DFT results

Within ωB97M(2)//PBE0-D3(BJ), the gas-phase reaction SiF2I2 → SiF2 + I2 (remark: not checked against measurements) is found to have a reaction enthalpy at 298 K of 274.4 kJ/mol.
The reaction C6H9* + H2O → hexyne + OH* at a full inhibitor layer of 3-hexyne (bound by hexyne → C6H9* + ½ H2; 3.2 per nm²) on bare Ru(0001) slab (1.57 nm² cell, gas at 10 Pa) was studied in transition-state theory on rev-vdW-DF2//r²SCAN+rVV10 (remark: r2SCAN+rVV10 missed its lab check on layers' densities and losses; a higher saddle may lie on the way), where its Arrhenius activation energy of the reaction from the adsorbed state (250 °C) equals 0.73 eV, its log10 of the rate constant of the reaction from the adsorbed state in s⁻¹ (250 °C) equals 5.7, its log10 of the reverse rate constant in s⁻¹ (250 °C) equals 4.1 and its log10 of the reaction probability per collision (250 °C) equals -16.8.
The reaction O-H* + HfCp(OMe)3 → O-Hf(C5H5)(OMe)2* + MeOH (HfCp(OMe)3 = (cyclopentadienyl)trimethoxohafnium) on a-HfO2 with a surface OH coverage of 6.7 per nm² (1.19 nm² cell, gas at 10 Pa) was studied in transition-state theory on HSE06-D3(BJ)//r²SCAN+rVV10 (remark: r2SCAN+rVV10 missed its lab check on sticking probabilities; one patch of a glass that a learned potential made), where its Arrhenius activation energy of the reaction from the adsorbed state (250 °C) equals 0.77 eV, its log10 of the rate constant of the reaction from the adsorbed state in s⁻¹ (250 °C) equals 6.3 and its log10 of the reaction probability per collision (250 °C) equals 0.0.
Within RPBE//r²SCAN+rVV10, the reaction O(g) → O(surface) on Cu(100) slab, initially bare, with O surface coverage of 23.7 atoms per square nanometre (1.01 nm² cell) (remark: r2SCAN+rVV10 missed its lab check; a rebuilt layer, which a real surface needn't reach; its electronic state is in doubt; r2SCAN+rVV10's magnetism here may be an artefact) is found to have a mean reaction energy (from zero up to this coverage) of -3.80 eV.
the Lu adatom on Lu-terminated C15 Al2Lu(100) (ideal cut, lowest-energy termination) was studied in DFT (r2SCAN) (remark: this method missed its lab check on pure metals' adatoms; its lowest form is Lu on Al's site plus Al adatom; uses lower magnetic states in which it wasn't relaxed; this ideal face wouldn't be stable in equilibrium), where its migration barrier (along the slower of two perpendicular surface axes) equals 1.44 eV, its activation energy of diffusion, formation plus migration (along the slower of two perpendicular surface axes, stoichiometric crystal at 300 °C) equals 1.91 eV, its migration barrier counted from the lowest metastable state on its path (along the slower of two perpendicular surface axes) equals 0.91 eV, its migration barrier (along the faster of two perpendicular surface axes) equals 1.09 eV, its activation energy of diffusion, formation plus migration (along the faster of two perpendicular surface axes, stoichiometric crystal at 300 °C) equals 1.56 eV and its migration barrier counted from the lowest metastable state on its path (along the faster of two perpendicular surface axes) equals 0.55 eV.
HMe-amd adsorbed on Al-terminated RuAl(100) (HMe-amd: N,N'-dimethylacetamidine) was studied in rev-vdW-DF2, where its zero-point energy change on adsorption equals 0.04 eV, its net Bader charge on the adsorbate equals -1.68 e, its work function change on adsorption (one adsorbate per 1.07 nm²) equals -0.44 eV and its highest harmonic wavenumber of the adsorbate equals 3295 cm-1.
Hafnium at an interstitial site in diamond cubic Si (space group Fd-3m) (in its lowest form at each charge) was studied in DFT (r2SCAN) (remark: the spin is unsure), where its isotropic principal value of the elastic dipole (positive if it expands the crystal) (charge +1, Fermi level at the valence band top) equals 8.4 eV.
Within PBE0-D3(BJ)//ωB97X-D3(BJ), the dissociation of gaseous Mo(CO)(PH3) into Mo(PH3) and CO (remark: not checked against measurements; a ground state's spin is unsure; a species has a lower, rearranged form; the neutral has a lower form) is found to have a bond dissociation energy at 0 K of 1.50 eV.
Within scalar-relativistic PBE0, an isolated neutral Ar–Y atom pair (lowest electronic state found, relative to the separate atoms) (remark: not checked against measurements) is found to have an interaction energy (0.6 Å apart) of 754.5 eV, an interaction energy (0.7 Å apart) of 475.5 eV, an interaction energy (0.8 Å apart) of 311.1 eV, an interaction energy (0.9 Å apart) of 205.5 eV, an interaction energy (1 Å apart) of 136.7 eV and an interaction energy (1.1 Å apart) of 93.16 eV.
An O atom (bonded to 2 Ga and 1 Zn; 2.46 Å from the defect) at an O vacancy holding two H (charge 0; as two H on metals; the missing O was bonded to 3 Ga; nearest metals Ga at 1.6 Å, Ga at 2.2 Å, Ga at 3.1 Å, Zn at 3.2 Å and Ga at 3.3 Å) in amorphous Ga-Zn oxide (Ga:Zn = 2:1) was studied in DFT (r2SCAN) (remark: not checked against measurements; a learned potential made the glass; with the core hole its sign may differ), where its initial-state O 1s binding-energy shift (relative to its element's mean in the defect-free film) equals 0.31 eV and its initial-state O 1s binding-energy shift (relative to the same atom without the defect) equals 0.23 eV.
Within r²SCAN-D4/SMD//B3LYP-D4, aqueous-phase scission of the molybdenum–oxygen bond in MoO2(OH)-OMoO2OH (a molecular model for MoO3) by the OH⁻ ion (3 further explicit waters, etchant at 1 mol/L, hydrolysis) (remark: this method missed its lab check; the change with temperature is unreliable; the metal has fewer neighbors than in many solids, so may react far more easily than its film; the metal may hold too few waters; ωB97M-V's barriers on metals are below measured ones; forms with a further bridge, which can be much lower, were left out) is found to have a log10 of the Eyring rate per bond in s⁻¹ (80 °C, 1 mol/L of etchant) of 8.3.
Within LC-ωPBE-D3(BJ)/SMD//B3LYP-D4, the aqueous-phase peracetic acid oxidation of the Si-Ge bond in a SiH2(OH)-Ge(SiH3)3 cluster representing SiGe (3 further explicit waters, etchant at 1 mol/L, multistep oxidation) (remark: this method missed its lab check) is found to have a Gibbs energy of the reactant complex relative to the separated reactants (25 °C) of 15.1 kJ/mol, a Gibbs energy of the intermediate relative to the separated reactants (adduct, 25 °C) of 76.5 kJ/mol, a Gibbs energy of the second transition state relative to the separated reactants (Ge-O forms, Si-Ge breaks and O-O breaks, 25 °C) of 91.8 kJ/mol and a Gibbs energy of the product complex relative to the separated reactants (25 °C) of -414.7 kJ/mol.
Within RPBE, W5 cluster adsorbed on clean TaC(100) (unreacted with the surface) (remark: the same calculation in r2SCAN+rVV10 missed its lab check) is found to have an energy of the heaped or upright form less the flat-lying form of -0.72 eV.
MoOF4 adsorbed on a full inhibitor layer of acetic acid (bound by AcOH + NH2* → C2H3O2* + NH3; 4.3 per nm²) on amorphous Si3N4 surface with 4.3 NH2 nm⁻² and 4.3 NH nm⁻² (1.16 nm² cell, gas at 10 Pa) was studied in transition-state theory on r²SCAN+rVV10 (remark: not checked against measurements; one patch of a glass that a learned potential made; the slab has a lower form; with estimated vibrations), where its log10 of the equilibrium fractional coverage by the intact molecule, ignoring reactions (400 °C) equals -2.9.
Within DFT-PBEsol, Pca2₁ Hf0.5Zr0.5O2 with 12.5% Gd on cation sites, compensated by vacancies on 3.12% of O sites (stress-free, one quasi-random Hf14Zr14Gd4O62 cell) (remark: not checked against measurements) is found to have a Hill bulk modulus of 199 GPa and a Hill shear modulus of 84 GPa.
Within HSE06 on r²SCAN geometries, an O atom (bonded to 3 In and 1 Zn at 2.08 to 2.25 Å) in amorphous In-Ga-Zn-O (In:Ga:Zn = 4:2:3) (defect-free, quenched sample 5) (remark: such values missed their lab check; a learned potential made the glass) is found to have a quadrupole coupling C_Q of ¹⁷O of 2.16 MHz.
Within RPBE on r²SCAN geometries, Ag on Al's site at the top of the slip by 1/6[11-2] on (111) in Al (space group Fm-3m) (remark: not checked against measurements) is found to have a segregation energy (on the site nearest the fault plane, negative if bound) of -0.009 eV.
polar orthorhombic (Pca21) Hf0.75Zr0.25O2 with uncompensated vacancies on 3.12% of the O sites (stress-free, one quasi-random Hf24Zr8O62 cell, uniform polarization reversal with oxygen crossing the cation planes, through Pbcm) was studied in HSE06 on r²SCAN+rVV10 geometries, where its calculated band gap (at the transition state) equals 2.77 eV.
Within PBE0-D3(BJ)//ωB97X-D3(BJ), the gas-phase dissociative ionization e⁻ + IrO(OH) → IrO⁺ + OH + 2 e⁻ (remark: not checked against measurements) is found to have a thermochemical threshold energy at 0 K of 13.59 eV.
F at an interstitial site in amorphous In-Ga-Zn oxide (In:Ga:Zn = 2:1:3 at. ratio) (at a site where it rests at charge -1 as a fluoride ion, with F bonded to Zn at 2.06 Å, In at 2.19 Å, Zn at 2.44 Å, In at 2.54 Å, Fermi level at the conduction band minimum, against ½F2) was studied in DD-PBE0 (remark: a learned potential made the glass; not checked against measurements; one site in one model), where its formation energy (charge -1) equals -3.28 eV.
Within ωB97M-V//ωB97X-D3(BJ), the gas-phase dissociation GaMe2(iBu)⁺ → GaMe(iBu) + CH3⁺ (remark: not checked against measurements) is found to have a dissociation energy at 0 K of 4.94 eV.
An O atom (bonded to 3 In and 1 Zn; 3.50 Å from the defect) at an O vacancy holding two H (charge +2; as one H on metal and a hydroxyl; the missing O was bonded to 2 In and 1 Ga; nearest metals Ga at 1.9 Å, In at 2.0 Å, In at 2.3 Å, Ga at 3.3 Å and Zn at 3.6 Å) in melt-quenched amorphous InGaZnO4 (quench rate 3 K/ps) was studied in DFT (r2SCAN) (remark: such values missed their lab check; a learned potential made the glass; the sign means little, as η is near 1), where its quadrupole coupling C_Q of ¹⁷O equals 2.64 MHz and its field-gradient asymmetry η equals 0.91.
Within r²SCAN+rVV10 with HSE06 band edges, fluorine on the selenium site in As2Se3 (space group C2/m) (on the 4i site with 3 As neighbours at a mean 2.64 Å, in the growth that favours it most, with chemical potentials relative to the elements of -3.07 eV for F and -0.2 eV for Se) (remark: not checked against measurements) is found to have a formation energy with Fermi level at valence band top (charge +1) of 0.19 eV, a formation energy with Fermi level at valence band top (charge 0) of 1.13 eV, a formation energy with Fermi level at valence band top (charge -1) of 1.39 eV and a formation energy with Fermi level in mid gap of 0.72 eV.
the aqueous cleavage of the Si-O bond of SiF3-OSiH3 (a cluster model of SiO2) by water (helped by NH4⁺) (3 further explicit waters, etchant at 1 mol/L, associative path) was studied in ωB97M-V/C-PCM//B3LYP-D4 (remark: this method missed its lab check; the change with temperature is unreliable), where its log10 of the Eyring rate per bond in s⁻¹ (80 °C, 1 mol/L of etchant) equals 3.3.